Q: What does rev-vdW-DF2 give for substitutional defect B_Sn in an unsupported 1T-SnS2 sheet one monolayer thick (remark: such values missed their lab check)?
A: The (-/+) thermodynamic transition level above the valence band edge is 1.19 eV, the (-/+) thermodynamic transition level below the conduction band edge is 0.29 eV and the (+1/-1) transition level referenced to vacuum is -5.75 eV.

Q: What does HSE06 give for the point defect Ir(Si) in GeSi3 [P-4m2] (ordered alloy, 1c site with 4 Si nearest neighbors at an average distance of 2.36 Å) (remark: spin-orbit coupling matters here, and is left out; less sure for a partly filled d or f shell; this method missed its lab check)?
A: The (0/+) thermodynamic transition level above the valence band edge is 0.45 eV, the (0/+) thermodynamic transition level below the conduction band edge is 0.47 eV, the (-/0) thermodynamic transition level above the valence band edge is 0.71 eV and the (-/0) thermodynamic transition level below the conduction band edge is 0.22 eV.

Q: What does rev-vdW-DF2 give for Li interstitial inside the layer of free-standing monolayer 2H-MoTe2 (remark: such values missed their lab check)?
A: The (2-/-) thermodynamic transition level above the valence band edge is 1.55 eV, the (2-/-) thermodynamic transition level below the conduction band edge is -0.44 eV and the (-1/-2) transition level referenced to vacuum is -3.53 eV.

Task: estimate the r²SCAN+rVV10 result for Al on Sn's site in free-standing monolayer 1T-SnSe2 (remark: a carrier spreads over the cell; one charge is never the lowest in HSE06 (negative U); such values missed their lab check).
Answer: (0/+) thermodynamic transition level above the valence band edge 0.38 eV, (0/+) thermodynamic transition level below the conduction band edge 0.72 eV, (+1/0) transition level referenced to vacuum -5.95 eV, (-/0) thermodynamic transition level above the valence band edge 0.33 eV, (-/0) thermodynamic transition level below the conduction band edge 0.77 eV and (0/-1) transition level referenced to vacuum -6.00 eV